According to DFT (PBE), Ti<sub>3</sub>MoCo<sub>2</sub> in Fmm2, No. 42 has a DOS within ~0.2 eV of E<sub>F</sub> of 1.299 states/eV per atom.